Task: estimate the PET-OMAD-S (machine-learned potential) result for a niobium-on-tungsten substitution (Nb_W) in HfWO5 (Pmma) (1 in 4).
Answer: substitution energy E_sub -0.3 eV

Task: estimate the r2SCANh result for a nanosheet of BN.
Answer: computed bandgap energy 5.8 eV

Q: What does DFT (r2SCAN) give for a neutral calcium-site vacancy (V_Ca) in ordered Sr0.5Ca0.5 (P4/mmm) (32-atom cell, Sr-rich)?
A: The E_form is 1.1 eV.

Task: estimate the DFT (LDA) result for a neutral selenium-site vacancy (V_Se) (site 3 of 3) in SnGe3SSe3 (Pm) (32-atom cell, from the pure elements) (remark: doubtful: it includes the strain energy of another functional's geometry).
Answer: E_form 2.7 eV